First-principles data

With r2SCAN, we obtain for Pb interstitial in hydrogenated amorphous silicon nitride (a-SiN:H, 20 at.% H) (total cell charge +1, mean over cells of the lowest-energy site) (remark: the glass is a bond-switching model; the guest binds to a flaw of the glass in some cells) a QTAIM charge of Pb of 0.82 e and a net magnetic moment (spin) of 1 μ_B.